DFT results

Cs2SiP2 (Ibam, orthorhombic) by hybrid DFT (HSE06) -> calculated band-gap energy 2.01 eV
lithium iron fluoride Li3FeF6 (C2, monoclinic) by r2SCAN+U -> formation enthalpy -2.95 eV/atom
SnGeF4 (P21, monoclinic) by the Bethe-Salpeter equation (on r2SCAN's bands) -> total oscillator strength per unit volume of the lowest-energy bright exciton 2.87 per nm³, ΔEST 989.5 meV, oscillator strength f of the lowest-energy bright exciton, maximized over light polarization 8.6 per nm³, BSE binding energy of the lowest singlet exciton 1.048 eV, first bright exciton energy above S1 0.000 meV
AlGeSe (R-3m, rhombohedral) by HSE06+D3 -> formation enthalpy -0.54 eV/atom
Li2CaGeO4 (Pmn21, orthorhombic) by DFT (r2SCAN) -> hydrostatic charge constant (dh) 2.4 pC/N, minimum principal converse piezoelectric coefficient d with the field along the polar axis -10.1 pC/N, largest shear component of the piezoelectric tensor dij 35.3 pC/N, largest squared coupling factor of the thickness-shear mode 18.2 %
B1 LaS by DFT (r2SCAN) -> electron-phonon resistivity at 300 K 17.2 μΩ cm; vs measured: resistivity 30 μΩ cm (NaCl type)
SnAsBr (P3m1, trigonal), start: r²SCAN by derived from G0W0 from r2SCAN -> calculated G0W0 bandgap mismatch relative to a target of 1.7 eV 0.47 eV
Li2LuSbS4 (C2, monoclinic) by hybrid DFT (HSE06) -> V/N 20.2 Å3/atom